Calculated properties

Crystal, Space group, Case, Functional, Remark, Result
tetragonal zirconium titanium niobium germanide Zr2TiNbGe2, "P-4m2, no. 115", -, PET-OMat-S (machine-learned potential), -, lowest optical phonon at the zone centre (negative if imaginary) 115.6 cm⁻¹
tetragonal Ti-Ru-Al compound Ti2Ru3Al, "P4/mmm, no. 123", "+3.6% biaxial strain in the (001) plane, other dimensions held", LDA, doubtful, density of states within about 0.2 eV of the Fermi level 0.511 states/eV per atom
trigonal Sr-Gd-Zn-Ga compound SrGdZn2Ga2, "P-3m1, no. 164", -, PET-OMat-S (machine-learned potential), -, volume 23.1 Å³ per atom
Mg4ZrAg, P4/mmm, -, GGA-PBEsol, -, density 4.025 g/cm³; mean distance to the nearest neighbour 2.955 Å; lattice constant a 3.250 Å; lattice constant c 11.57 Å; mean distance from the Zr site to its 12 nearest neighbours 3.149 Å
tetragonal copper indium gallium selenide Cu2InGaSe4, "I-42m, no. 121", -, r²SCAN, -, density 5.632 g/cm³; mean distance to the nearest neighbour 2.441 Å; lattice constant a 5.709 Å; lattice constant c 11.36 Å; mean distance from Se to its 4 nearest neighbours 2.471 Å
monoclinic Br1 Mg1 Sb1 Se2, "C2/m, no. 12", -, GGA-PBEsol, without LO-TO splitting, highest zone-center phonon 288 cm⁻¹
hexagonal iridium ruthenium germanide IrRuGe, "P-62m, no. 189", -, GGA-PBEsol, -, formation energy 0.02 eV per atom
cubic Rh-Cu-Al compound RhCu2Al, "F-43m, no. 216", -, PET-OMat-S (machine-learned potential), -, formation energy -0.38 eV per atom